CHCO* → CH* + CO* on Ir(100) was studied in harmonic transition-state theory on r2SCAN+rVV10//rev-vdW-DF2 (remark: the same calculation in rev-vdW-DF2 missed its lab check on barriers), where its base-10 logarithm of the forward reaction rate constant in s⁻¹ at 200 °C equals 8.5, its base-10 logarithm of the forward reaction rate constant in s⁻¹ at 300 °C equals 9.4, its base-10 logarithm of the forward reaction rate constant in s⁻¹ at 400 °C equals 10.0 and its lg(k_rev/s⁻¹) at 300 °C, site-normalised, unit coverages equals -4.5.
Within harmonic transition-state theory on RPBE//rev-vdW-DF2, the reaction Al(CH3CH(CH2)CH3)2(MeCp)* → Al(CH3CH(CH2)CH3)(MeCp)* + CH3CH(CH2)CH3* on Al-terminated D023-ZrAl3(110) (remark: the reactant is unbound in this method, so this means little) is found to have a base-10 logarithm of the forward reaction rate constant in s⁻¹ at 200 °C of 11.8, a base-10 logarithm of the forward reaction rate constant in s⁻¹ at 300 °C of 12.0 and a base-10 logarithm of the forward reaction rate constant in s⁻¹ at 400 °C of 12.1.